Computed values

## H-decorated Pt_Si near the interface of a HfO₂/SiO₂ stack on Si₀.₇₅Ge₀.₂₅(001) strained to the Si lattice, 3.1 Å into the Si0.75Ge0.25 from interface 1, the upper (001) face of Si0.75Ge0.25 against SiO2
HSE06 results
remark: one site in one model; shallow levels aren't counted
preferred charge state in the p-type limit (Fermi level at the Si₀.₇₅Ge₀.₂₅ VBM): 0.00 e
stable defect charge state at EF = EC of Si₀.₇₅Ge₀.₂₅: -1 e